DFT results

Formula & Space group & System & Theory & Remark & Formation energy from the elements [eV per atom] & observed \\
\hline
yttrium tin germanide Y2SnGe & C2/m, monoclinic & superlattice with a 4 + 4 repeat & r²SCAN & - & -0.92 & - \\
SbGaSe2Te & R3m & - & vdW-DF-cx & doubtful: it includes the strain energy of another functional's geometry & -0.26 & - \\
orthorhombic NiMnSi & - & - & GGA-PBEsol & - & -0.52 & - \\
zinc carbide Zn2C3 & C2/m, monoclinic & - & RPA@r²SCAN & - & 0.56 & - \\
SnHgSe2 & - & sheet & DFT-LDA & - & -0.08 & - \\
strontium calcium tin oxide Sr3Ca3Sn2O & P-3m1, trigonal & superlattice with a 2 + 2 repeat & GGA-PBEsol & - & -1.06 & - \\
ZnSnSb2 & I-42d & - & SevenNet-0 (machine-learned potential) & - & -0.07 & - \\
TiCo2AsP & P3m1 & 3 + 3 superlattice & r²SCAN & - & -0.62 & - \\
TaZn3 & P-6m2 & - & r²SCAN & - & 0.05 & - \\
Mo2B3 & Cmcm & - & r²SCAN & - & -0.39 & - \\
Y2Si3Ge3 & C2/m, monoclinic & superlattice with a 2 + 2 repeat & AM05 & doubtful: it includes the strain energy of another functional's geometry & -0.47 & - \\
hafnium niobium silicide HfNbSi & Ima2, orthorhombic & - & r²SCAN+SOC & doubtful: it includes the strain energy of another functional's geometry & -0.72 & - \\
NbMo5 & C2/m & - & GGA-PBEsol & - & -0.06 & - \\
orthorhombic CrB & - & - & RPA@r²SCAN & - & -0.50 & formation enthalpy = -75.4 kJ/mol (orthorhombic) \\
RuBC & P21/m, monoclinic & superlattice with a 2 + 2 repeat & revTPSS & doubtful: it includes the strain energy of another functional's geometry & 0.31 & - \\
AgCuAl2Se2Te2 & C2 & - & PET-OMat-S+D3(BJ) (machine-learned potential) & - & -0.39 & - \\
vanadium tungsten boride VWB4 & Pmmm, orthorhombic & superlattice with a 1 + 1 repeat & HSE & - & -0.43 & - \\
γ-MoC & P-6m2, hexagonal & - & MACE-MPA-0 (machine-learned potential) & - & -0.08 & formation enthalpy = -8.4 kJ/mol (simple hexagonal, 298 K) \\
CaSrRb2AsP & Pmm2, orthorhombic & superlattice with a 1 + 1 repeat & BEEF-vdW & - & -0.80 & - \\
molybdenum nitride MoN2 & P-6m2, hexagonal & - & GGA-PBEsol & - & -0.55 & - \\
Pd5Sn intermetallic & Cmmm, orthorhombic & - & SevenNet-l3i5 (machine-learned potential) & - & -0.35 & - \\
PtAuAg2 intermetallic & R-3m, rhombohedral & superlattice with a 2 + 2 repeat & MACE-MPA-0 (machine-learned potential) & - & -0.03 & - \\
LaSO & Cmce & - & SevenNet-l3i5 (machine-learned potential) & - & -2.66 & - \\
Sn2Co2Cu2AuAg & Pmmm, orthorhombic & superlattice with a 1 + 1 repeat & SevenNet-0 (machine-learned potential) & - & 0.12 & - \\
iron gallium germanide Fe2GaGe & Fm-3m, cubic & - & BEEF-vdW & doubtful: it includes the strain energy of another functional's geometry & 0.01 & - \\
HfZrNb2 intermetallic & Cmm2, orthorhombic & - & PET-OMat-S (machine-learned potential) & - & 0.08 & - \\
MnRhCoAl intermetallic & F-43m, cubic & - & RPA@PBEsol & doubtful: it includes the strain energy of another functional's geometry & -0.49 & - \\
Cu3Ag3Sn2 intermetallic & P21/m, monoclinic & superlattice with a 2 + 2 repeat & BEEF-vdW & doubtful: it includes the strain energy of another functional's geometry & 0.06 & - \\
gold indium antimonide AuIn4Sb & R-3m, rhombohedral & - & HSE & doubtful: it includes the strain energy of another functional's geometry & -0.10 & - \\
Zr4CN2 & I-4m2 & - & PET-MAD-S 1.6 (machine-learned potential) & - & -1.53 & - \\
PtPdZrSiGe & C222, orthorhombic & superlattice with a 1 + 1 repeat & DFT-LDA & - & -0.74 & - \\
LaYMgGa & P4mm & - & revTPSS & doubtful: it includes the strain energy of another functional's geometry & -0.37 & - \\